GaAl4PAs4 in Imm2, no. 44 by r2SCAN meta-GGA → atomic volume 22.3 A^3/atom
SrNi2GaAl in I-4m2, no. 119 by OFR2 → atomic volume 17.3 A^3/atom
W4PdGaS8 in F-43m by DFT (PBEsol) → shear modulus (VRH average) 21.29 GPa, aggregate Young's modulus Y (VRH) 60.72 GPa, stiffness matrix element C11 155.5 GPa, stiffness matrix element C12 127.3 GPa, stiffness matrix element C44 28.03 GPa, isotropic Poisson ratio (VRH) 0.426
InGa4P4Sb in Imm2, -1% biaxial strain in the (001) plane by DFT (PBEsol) → atomic volume 22.3 A^3/atom
SrIn in P63/mmc, no. 194 by r2SCAN+D3(BJ)-ATM (remark: doubtful) → electronic density of states near the Fermi level (within about 0.2 eV) 0.537 states/eV per atom
Cs2Ge2Se5 in P21/c, no. 14 by HISS → electron band mass 0.44 m0
Fe7Re6 in R-3m, no. 166 by HSE06 hybrid DFT → electronic density of states near the Fermi level (within about 0.4 eV) 0.542 states/eV per atom, spin polarisation in the vicinity of the Fermi level -22.90 %, maximum local spin moment 3.208 Bohr magnetons
Ba2Au6In in Fm-3m, no. 225 by vdW-DF-cx (remark: doubtful) → electronic density of states near the Fermi level (within about 0.2 eV) 0.263 states/eV per atom
MgPtGa in P-6m2 by DFT-LDA → atomic volume 15.8 A^3/atom
Cs3RbO2 in P-4m2, no. 115 by SevenNet-l3i5 (machine-learned potential) → frequency of the lowest Γ-point optical mode (negative values denote imaginary frequencies) -38.30 cm-1
silver bismuth ditelluride in R3m, no. 160 by vdW-DF3-opt2 (remark: doubtful: it includes the strain energy of another functional's geometry) → enthalpy of formation 0.05 eV atom⁻¹
SrCu6F8 in R-3, no. 148 by LAK → calculated band gap 0.59 eV
CoNi3Pd4 in R3m, no. 160, fixed CoNi3Cu4 cell by r2SCAN meta-GGA → calculated band gap 0.00 eV
La2RhCd4Ge2 in I4/mmm, no. 139 by r2SCAN meta-GGA → electronic density of states near the Fermi level (within about 0.2 eV) 0.434 states/eV per atom
Y2Mn3OsSi4 in P-4m2 by HSE06 hybrid DFT → electronic density of states near the Fermi level (within about 0.2 eV) 0.327 states/eV per atom, spin polarisation in the vicinity of the Fermi level -33.28 %, maximum local spin moment 4.079 Bohr magnetons
TaFeIrNi in Pmmm by DFT (PBEsol) → atomic volume 13.0 A^3/atom